{"compound": "monoclinic CuAl", "space_group": "C2/m", "system": "0.2 at% Cu above stoichiometry, axes chosen so that β = 125°", "method": "PBEsol + dilute-defect thermodynamics", "remark": "the same calculation in r2SCAN missed its lab check on diffusion in compounds; a lower path may exist", "effective activation energy for diffusion along b via the Al antisite-vacancy pair at 300 °C (formation + migration) [eV]": 2.75, "effective activation energy for diffusion along b via the Cu antisite-vacancy pair at 300 °C (formation + migration) [eV]": 1.92}
{"compound": "tetragonal Al3Zr", "space_group": "I4/mmm", "system": "0.2 at% Al above stoichiometry, D0_23 (tI16) polymorph", "method": "RPBE + dilute-defect thermodynamics", "remark": "the same calculation in r2SCAN missed its lab check on diffusion in compounds; a lower path may exist", "total effective activation energy Q for diffusion perpendicular to the c axis by the Al antisite/vacancy defect pair at 300 °C, sum of formation and migration terms [eV]": 3.05, "in-plane (⟂ c) effective diffusion activation energy at 300 °C, divacancy mechanism, including formation and migration terms [eV]": 3.83}
{"compound": "tetragonal Re2Al", "space_group": "I4/mmm", "system": "Al-rich by 0.2 at.%", "method": "PBEsol + dilute-defect thermodynamics", "remark": "the same calculation in r2SCAN missed its lab check on diffusion in compounds; a lower path may exist", "total effective activation energy Q_c for diffusion parallel to the c axis by the Al antisite/vacancy defect pair at 300 °C, sum of formation and migration terms [eV]": 5.59, "Q_2V,eff (∥ c, 300 °C), E_f,2V + E_m,2V [eV]": 10.58, "c-axis effective activation energy for diffusion mediated by Al interstitials at 300 °C, E_f + E_m [eV]": 7.63, "c-axis effective activation energy for diffusion mediated by Re interstitials at 300 °C, E_f + E_m [eV]": 9.44}
{"compound": "Al2Ti", "space_group": "Cmmm", "system": "0.2 at.% excess Ti, with the a axis shorter than b", "method": "r2SCAN + dilute-defect thermodynamics", "remark": "this method missed its lab check on diffusion in compounds; uses lower magnetic states in which it wasn't relaxed", "total effective activation energy Q_c for diffusion parallel to the c axis by the Al antisite/vacancy defect pair at 300 °C, sum of formation and migration terms [eV]": 7.48, "total effective activation energy Q_c for diffusion parallel to the c axis by the Ti antisite/vacancy defect pair at 300 °C, sum of formation and migration terms [eV]": 2.65}
{"compound": "orthorhombic Ni5Al3", "space_group": "Cmmm", "system": "0.2 atomic percent excess nickel, in the setting with a shorter than b", "method": "PBEsol + dilute-defect thermodynamics", "remark": "the same calculation in r2SCAN missed its lab check on diffusion in compounds; a lower path may exist", "effective activation energy for diffusion along b via the Al antisite-vacancy pair at 300 °C (formation + migration) [eV]": 4.25, "total effective activation energy along b for diffusion by vacancy pairs (divacancies) at 300 °C, formation plus migration [eV]": 3.80, "sum of effective formation and migration energies for Al interstitial diffusion along b at 300 °C [eV]": 5.74}
{"compound": "Pt2Al3", "space_group": "P-3m1", "system": "0.2 at.% excess Pt", "method": "PBEsol + dilute-defect thermodynamics", "remark": "the same calculation in r2SCAN missed its lab check on diffusion in compounds; a lower path may exist", "total effective activation energy Q for diffusion perpendicular to the c axis by the Al antisite/vacancy defect pair at 300 °C, sum of formation and migration terms [eV]": 8.53, "in-plane (⟂ c) effective diffusion activation energy at 300 °C, divacancy mechanism, including formation and migration terms [eV]": 4.82}
{"compound": "Cu3Al", "space_group": "Pmmn", "system": "0.2 at.% excess Al, with the a axis shorter than b", "method": "RPBE + dilute-defect thermodynamics", "remark": "the same calculation in r2SCAN missed its lab check on diffusion in compounds; a lower path may exist", "apparent a-axis diffusion activation energy at 300 °C, Al antisite–vacancy complex mechanism, formation plus migration [eV]": 1.56, "Q_2V,eff (∥ a, 300 °C), E_f,2V + E_m,2V [eV]": 2.97}
{"compound": "HfAl", "space_group": "Cmcm", "system": "0.2 at.% excess Al", "method": "PBEsol + dilute-defect thermodynamics", "remark": "the same calculation in r2SCAN missed its lab check on diffusion in compounds; a lower path may exist", "total effective activation energy Q_c for diffusion parallel to the c axis by the Al antisite/vacancy defect pair at 300 °C, sum of formation and migration terms [eV]": 3.79, "Q_2V,eff (∥ c, 300 °C), E_f,2V + E_m,2V [eV]": 5.37}
{"compound": "tetragonal Ru2Al3", "space_group": "I4/mmm", "system": "Al-rich by 0.2 at.%", "method": "PBEsol + dilute-defect thermodynamics", "remark": "the same calculation in r2SCAN missed its lab check on diffusion in compounds; uses lower magnetic states in which it wasn't relaxed", "total effective activation energy Q_c for diffusion parallel to the c axis by the Al antisite/vacancy defect pair at 300 °C, sum of formation and migration terms [eV]": 3.67}